DFT results

Crystal	Space group	System	Method	Remark	Result
BaCaFeF₇	P2/c	-	r²SCAN+U	-	largest phonon frequency in the Brillouin zone 594 cm⁻¹; average phonon frequency 251 cm⁻¹; Debye temp. (from avg. phonon frequency) 481 K; max. phononic bandgap width 31 cm⁻¹; zero-point energy 46.6 meV/atom; specific heat capacity at constant volume cV (T = 298 K) 0.590 J g⁻¹ K⁻¹
MgZnMn₂O₆	R3	absolute temperature 600 K	r²SCAN+U	-	phonon thermal conductivity 5.3 W/(m·K); lattice thermal conductivity κ_pure of isotopically pure material 5.3 W/(m·K); lattice contribution to the thermal conductivity with 100 nm grains 3.7 W/(m·K); lattice contribution to the thermal diffusivity 1.4 mm²/s; CV 3.89 MJ/(m³ K); heat-capacity-weighted mean anharmonic linewidth relative to frequency (%) 2.6
BaIrP	P2₁3	electrons as charge carriers	HSE06 with spin–orbit coupling	-	Seebeck coefficient (1e+18 cm⁻³ doping, 600 K) 9 uV/K; Seebeck coefficient (1e+19 cm⁻³ doping, 600 K) 9 uV/K; Seebeck coefficient (1e+20 cm⁻³ doping, 600 K) 9 uV/K; Seebeck coefficient (1e+21 cm⁻³ doping, 600 K) 4 uV/K
Mg₄P₆N₁₂Te	I4̄3m	-	r²SCAN	-	mean on-site interatomic force constant (IFC) for Mg 152 N/m; mean on-site interatomic force constant (IFC) for P 783 N/m; mean on-site interatomic force constant (IFC) for N 458 N/m; mean on-site interatomic force constant (IFC) for Te 114 N/m
Ba₄AgSb₃O₁₂	Im3̄m	hole carriers	HSE06 with spin–orbit coupling	-	Seebeck coefficient (1e+18 cm⁻³ doping, 600 K) 677 uV/K; Seebeck coefficient (1e+19 cm⁻³ doping, 600 K) 479 uV/K; Seebeck coefficient (1e+20 cm⁻³ doping, 600 K) 285 uV/K; Seebeck coefficient (1e+21 cm⁻³ doping, 600 K) 122 uV/K
Ca3TeSe2	P-3m1	-	r²SCAN+rVV10	-	√⟨u²⟩ per Cartesian component for Ca at 298 K 0.098 Å; √⟨u²⟩ per Cartesian component for Te at 298 K 0.093 Å; √⟨u²⟩ per Cartesian component for Se at 298 K 0.092 Å
Ag₃HfF₇	Cm	hole carriers	r²SCAN with spin–orbit coupling	The holes are so heavy that they may hop rather than move in bands, which the calculation assumes	Seebeck coefficient (1e+18 cm⁻³ doping, 300 K) 803 uV/K; Seebeck coefficient (1e+19 cm⁻³ doping, 300 K) 605 uV/K; Seebeck coefficient (1e+20 cm⁻³ doping, 300 K) 406 uV/K; Seebeck coefficient (1e+21 cm⁻³ doping, 300 K) 208 uV/K
Na₂SrP₄O₁₂	P4/nbm	electrons as charge carriers	HSE06 with spin–orbit coupling	-	Seebeck coefficient (1e+18 cm⁻³ doping, 600 K) -494 uV/K; Seebeck coefficient (1e+19 cm⁻³ doping, 600 K) -299 uV/K; Seebeck coefficient (1e+20 cm⁻³ doping, 600 K) -125 uV/K